DFT results

[rev-vdW-DF2] Al(N(CH3)2)(acac) adsorbed on Al/Sc-terminated Al3Sc(111), acac: acetylacetonate (remark: this method missed its lab check): formation energy w.r.t. Al(s) + CH4(g) + H2O(g) + NH3(g) + H2(g) = 3.60 eV